Simulation summary

1. orthorhombic Ir2RhAl3 in Cmmm, orthorhombic: LDA density of electronic states g(E) within roughly 0.2 eV on either side of the Fermi level 0.343 states/eV per atom
2. tetragonal LaAuZn2Sn in I4mm, tetragonal: r²SCAN density of electronic states g(E) within roughly 0.2 eV on either side of the Fermi level 0.391 states/eV per atom, orientationally averaged unscreened plasma frequency 4.900 eV, free-carrier plasma energy in the ab plane 4.930 eV, c-axis unscreened plasma energy 4.840 eV, direction-averaged ρλ 15.39 10⁻¹⁶ Ω m², resistivity–mean free path product in the basal plane 14.49 10⁻¹⁶ Ω m²
3. Cs2SiCl6 in Fm-3m: LDA cell volume per atom 26.3 A^3/atom
4. rhombohedral ordered Mg0.6Zn0.4O in R-3m, rhombohedral, +0.8% isotropic strain within the (0001) plane: PET-OMAD-S (machine-learned potential) cell volume per atom 9.6 A^3/atom
5. cubic CrPdNi4 in F-43m, cubic: MS-PBEl (remark: not the ground state) cell volume per atom 12.0 A^3/atom
6. tetragonal TaMo8 in I4/mmm, tetragonal, shear strain of +2.25% between the [001] and [100] directions: EAM (force field) strain-induced change in total energy 2.764 meV atom⁻¹, shear stress 2.488 GPa
7. monoclinic ordered AlP0.5As0.5 in P21/m, monoclinic: LDA bulk modulus 74 GPa
8. tetragonal TiPt5P in P4/mmm, tetragonal: r2SCAN+rVV10 formation energy per atom -0.73 eV per atom
9. Nb2RuCu in Cmmm: SevenNet-0 (machine-learned potential) cell volume per atom 15.9 A^3/atom
10. orthorhombic GaBiO4 in Cmmm, orthorhombic, constrained to the InBiO4 lattice: WC calculated energy gap 0.00 eV
11. tetragonal Sr2In2O5 in I-42m, tetragonal: r2SCAN+D4 me* 0.33 m_e
12. rhombohedral ordered InP0.8Sb0.2 in R3m, rhombohedral: MACE-MPA-0 (machine-learned potential) (remark: without LO-TO splitting) highest optical phonon frequency at Γ 322 cm-1